First-principles data

Ta4CrC4 (space group I4/m) by GGA-PBEsol → mean atomic volume 11.4 Å^3/atom
TiRhZn (space group P-3m1), Nb substituting for Ti, 1 in 12 by BEEF-vdW → density of states N(E) averaged over approximately EF ± 0.4 eV 0.625 states/eV per atom
Y8Ni (space group P-62m) by PET-OMat-S (machine-learned potential) → modulus of rigidity (Hill average) 20.96 GPa, E_Hill 53.53 GPa, C11 66.31 GPa, C12 30.75 GPa, C13 24.13 GPa, C33 69.23 GPa
Y3WO7 (space group C222_1), neutral W-site vacancy, 44-atom supercell by r²SCAN → mean radial shift ⟨Δr⟩ of the defect's first neighbours (negative if inward) 0.277 Å, largest host-atom relaxation distance 0.636 Å